Calculated properties

LDA predicts that As₂Ca₄CsRb₃Sb₂ (space group I4mm) has a mixing energy relative to Cs₂Ca₂AsSb and Rb₂Ca₂AsSb in the P4mm structure of -0.553 meV per atom.